eta-AuSn$_{4}$ (space group Ccce) was studied in r2SCAN+SOC, where its formation energy per atom equals 0.02 eV atom⁻¹. When AuSn4 (η, PtSn4 type, Aea2) is measured, the formation enthalpy is -39.5 kJ/mol, or -0.0819 eV/atom.

Within revTPSS, Sc$_{3}$AsS$_{2}$ (space group Immm) (remark: doubtful: it includes the strain energy of another functional's geometry) is found to have a formation energy per atom of -1.83 eV atom⁻¹.

Within OFR2, Ir$_{7}$Rh (space group Fm$\bar{3}$m) is found to have a formation energy per atom of -0.01 eV atom⁻¹.

Within optB86b-vdW, SrAl$_{2}$GaGe (space group Imm2) (remark: doubtful: it includes the strain energy of another functional's geometry) is found to have a formation energy per atom of -0.34 eV atom⁻¹.

CrMoPd$_{8}$ (space group P4/m) was studied in PET-OMat-S (machine-learned potential) (remark: not the ground state), where its formation energy per atom equals -0.08 eV atom⁻¹.

Within GGA-PBEsol, K$_{2}$GaH$_{5}$ (space group P4/mmm) is found to have a formation energy per atom of -0.14 eV atom⁻¹.

Within GGA-PBEsol, Sn$_{4}$CdSeTe$_{4}$ (space group R3m) is found to have a formation energy per atom of -0.31 eV atom⁻¹.

Within GGA-PBEsol, Mn2InGa (space group P4/mmm) is found to have a formation energy per atom of 0.06 eV atom⁻¹.

HfSiC$_{2}$ (space group Pmn2$_{1}$) was studied in HSE (remark: doubtful: it includes the strain energy of another functional's geometry), where its formation energy per atom equals -0.25 eV atom⁻¹.

Within rVV10, HfTa$_{2}$S$_{4}$Se$_{2}$ (space group P$\bar{3}$m1) is found to have a formation energy per atom of -1.16 eV atom⁻¹.

Within MACE-MPA-0 (machine-learned potential), AgMgSbO$_{4}$ (space group I$\bar{4}$) is found to have a formation energy per atom of -1.50 eV atom⁻¹.

LiGaO$_{2}$ (lithium gallium oxide) (space group R$\bar{3}$m) was studied in r2SCAN-L, where its formation energy per atom equals -1.92 eV atom⁻¹.

InGaP$_{2}$ (space group P3m1) was studied in SCAN, where its formation energy per atom equals -0.35 eV atom⁻¹.

Within mBEEF, La$_{2}$CSe (space group P6$_{3}$/mmc) is found to have a formation energy per atom of -1.16 eV atom⁻¹.

Ba$_{3}$In$_{4}$O$_{9}$ (space group R3) was studied in GGA-PBEsol, where its formation energy per atom equals -2.05 eV atom⁻¹.

Within GGA-PBEsol, Mn$_{2}$CoNi$_{9}$ (space group P$\bar{3}$m1) is found to have a formation energy per atom of -0.05 eV atom⁻¹.